At the r2SCAN+rVV10 with HSE06 band edges level, Fm-3m TaC(100) on P63mc BeO(10-10), fit 2 (remark: this method failed a lab check: a barrier's change between two metals on one substrate) shows a Schottky barrier Φ_n of 4.66 eV and a Schottky barrier Φ_p of 4.94 eV.
According to r2SCAN+rVV10 with HSE06 band edges, a tetragonal LaOF(101)/cubic Ge(111) heterostructure has a valence-band edge of the film above that of the substrate of -3.32 eV and a conduction-band edge of the film above that of the substrate of 2.40 eV.
At the r2SCAN+rVV10 with HSE06 band edges level, a SiO₂(100) [P4₁2₁2]/monoclinic HfO₂(101̄) heterostructure shows a valence-band edge of the film above that of the substrate of -0.278 eV and a conduction-band edge of the film above that of the substrate of 1.61 eV.
According to r2SCAN+rVV10 with HSE06 band edges, the Ir(001)–LaAlO₃(112̄0) interface has a Schottky barrier Φ_n of 2.01 eV.